Simulation summary

The (11-20) facet of hexagonal ZnRbP [P63/mmc, #194] (10.1 Å film) was studied in HISS, where its calculated band gap equals 2.07 eV.
Within r2SCAN meta-GGA, a neutral Sn interstitial in monoclinic SnCd3Pb4Se8 [Pm, #6] (32-atom cell) (remark: doubtful: a label or description may not fit the structure that was computed) is found to have a largest shift of a host atom of 3.875 Å.
Within PET-OMat-S (machine-learned potential), a Sb-on-Sn substitution in orthorhombic SnPbTe2 [Amm2, #38] (1 in 6) (remark: doubtful: it includes the strain energy of another functional's geometry) is found to have a substitution energy of 0.66 eV.
cubic Mn4CrW [F-43m, #216] was studied in HSE06 hybrid DFT, where its density of states within about 0.4 eV of the Fermi level equals 0.887 states/eV per atom.
Within DFT-LDA, the (001) surface of BaCaPb [P4/nmm] (8.4 Å film) is found to have a surface energy of 0.42 J/m2.
The (110) surface of Mg2Sc3Cu [P4/mmm] (4.6 Å film) was studied in HSE06 hybrid DFT (remark: doubtful: it includes the strain energy of another functional's geometry), where its surface energy equals 1.13 J/m2.
Within HSE06 hybrid DFT, a neutral vacancy on the Se sublattice (site 1 of 3) in triclinic Ag2SrSiSSe3 [P1, #1] (32-atom cell) is found to have a calculated widest gap near the Fermi level of 1.908 eV and a calculated gap between filled and empty levels of 1.908 eV.
rhombohedral In2Cu17 [R-3m, #166] was studied in vdW-DF3-opt2, where its density of states within about 0.4 eV of the Fermi level equals 0.345 states/eV per atom.